otherwise Cl-passivated Si(001)-(2 × 1) surface, reaction SiCl4(g) → SiCl3* + Cl* (dissociative adsorption) at the two atoms of one dimer (bare Si and bare Si), 2.36 nm² cell; transition-state theory on HSE06-D3(BJ)//r²SCAN+rVV10 with a ωB97M-V cluster correction (remark: r2SCAN+rVV10 missed its lab check on barriers); base-10 logarithm of the forward reaction rate constant (s⁻¹) from the adsorbed complex at 800 °C: 8.7; base-10 logarithm of the forward reaction rate constant (s⁻¹) from the adsorbed complex at 1000 °C: 9.2